## pyrite-type PtO2(001) slab, 7.4 Å thick
r²SCAN results
ionization energy: 6.67 eV

## ScCoSn4 (space group Fmmm), Zn substituting for Co, 1 in 4
r²SCAN results
N(E) within ~0.4 eV of EF: 0.550 states/eV per atom

## EuIn4, slab cut parallel to the (110) plane, ~9 Å thick
HISS results
work function φ: 3.71 eV

## CaAuIn (space group #62)
mBEEF results
N(E) within ~0.4 eV of EF: 0.422 states/eV per atom

## Cd2Zn4STe5 (space group P1)
rVV10 results
calculated maximum gap around the Fermi energy: 0.666 eV
calculated E_gap (HOMO-LUMO): 0.666 eV

## CsBr2 (space group I4/mmm), (100) surface, 12.2 Å film
sX-LDA results
calculated direct gap Eg,dir: 2.224 eV

## HfTa3C4 (space group Cmmm), neutral Ta vacancy (site 2 of 2), 32-atom cell
TM results
N(E) within ~0.4 eV of EF: 0.243 states/eV per atom

## HP2-SiS2 (space group #14), Cr substitutional on Si (Cr_Si) (site 2 of 3), 1 out of 12
r²SCAN results
total spin magnetic moment of the cell: 2.001 μB
maximum atom-resolved spin moment: 2.086 μB

## CoRhAs2P2 (space group #7)
TPSS results
photon energy at which the absorption coefficient reaches 10 μm⁻¹: 0.977 eV
optical reflectance for 589 nm light: 49.85 %
RI at 589 nm: 5.201
k (589 nm): 1.741
RI at 193 nm: 1.482
k (193 nm): 2.529

## Zr5Ga3 (space group #193), Ti substitutional on Zr (Ti_Zr) (8-fold site), 1 out of 20
r²SCAN results
a: 8.078 angstrom
lattice parameter c: 5.715 angstrom
average bond length at the dopant site (8 nearest neighbors): 2.813 angstrom
relative change in volume per atom: -1.037 %

## TiMoAlN (space group P-3m1), neutral Ti-on-Mo antisite, 32-atom cell
LDA results
N(E) within ~0.4 eV of EF: 0.528 states/eV per atom

## Fe4Zn3, slab cut parallel to the (001) plane, slab thickness ca. 10 Å, Miller indices {100} in the underlying cubic lattice, Ag substitution at the outermost Zn positions
HSE results
N(E) within ~0.2 eV of EF: 0.374 states/eV per atom
degree of spin polarisation around EF: -35.69 %
maximum atom-resolved spin moment: 3.097 μB

## Pd5Au(010) slab (space group #65), 11.7 Å thick
GGA-PBEsol results
work function φ: 5.23 eV

## Ir (space group #139), Sc on a lattice site (Sc_Ir), 1 out of 36
PET-OMat-S (machine-learned potential) results
substitution energy: -2.00 eV

## Te(0001) slab (space group #152), 7.9 Å thick
rSCAN results
specific surface energy: 0.54 J/m^2

## LaGa2 (space group #191)
r²SCAN results
K0: 73 GPa

## HfAgZn, slab cut parallel to the (10-10) plane, ca. 13 Å thick, in the ordered crystal's own setting, outermost Ag sites occupied by Au
BEEF-vdW results
work function φ: 4.36 eV

## orange HgI2 (space group #141)
LDA results
hole effective mass mh* harmonically averaged over directions: 0.570 m_0
measured: HgI2 (phase not stated): hole mass = 1.025 m_e (in the basal plane, polaron mass, at 5 K or lower, cyclotron resonance)

## Nb3Se4(0001) slab (space group #176), 5.1 Å thick
PET-OMat-S (machine-learned potential) results
specific surface energy: 0.86 J/m^2

## SrIrNiZn (space group #160)
r2SCAN+rVV10 results
N(E) within ~0.4 eV of EF: 0.593 states/eV per atom

## Pt7ZnSi2 (space group #139)
GGA-PBEsol results
remark: doubtful: it relaxed to a cell whose proportions differ from the given one's by over 8%
N(E) within ~0.4 eV of EF: 0.414 states/eV per atom

## Sr3Au2Pb4 (space group C2/m)
SOGGA results
heat of formation: -0.47 eV/atom

## CaB2C2(100) slab (space group #140), 8.0 Å thick
r²SCAN results
ionization energy: 5.18 eV

## hexagonal ZrO (space group P-62m)
LDA results
N(E) within ~0.4 eV of EF: 0.110 states/eV per atom

## TiRu3Al2 (space group P4/mmm), neutral Al-on-Ti antisite, 24-atom cell
r²SCAN results
N(E) within ~0.4 eV of EF: 0.642 states/eV per atom

## BaAgBiS3 (space group P21/m), (100) surface, 8.2 Å film
optB88-vdW results
remark: doubtful: it includes the strain energy of another functional's geometry
specific surface energy: 0.62 J/m^2

## TaFe2Pt (space group I-4m2)
HSE results
net magnetization: 1.13 μ_B/atom

## V3Cu2 (space group #139), Zn substitutional on Cu (Zn_Cu), 1 out of 10
GGA-PBEsol results
substitution energy: -0.10 eV

## Pt7SbS8 (space group P1), far pair
r²SCAN results
shortest Sb–Sb distance: 3.414 angstrom

## ZnSiO3 (space group #62), neutral vacant Si site (Va_Si), 40-atom cell, μi = μi(pure element)
r2SCAN+D3(BJ) results
remark: doubtful: the cells may differ in a second way, such as a distortion that only some of them made, so their differences needn't come from the stated change
defect formation energy: 13.18 eV

## Sc2AlN3 (space group I4/mmm)
HSE results
electron effective mass: 0.27 m_0

## U2W(100) slab (space group #139), 8.5 Å thick
PBEsol+D3(BJ) results
work function φ: 3.33 eV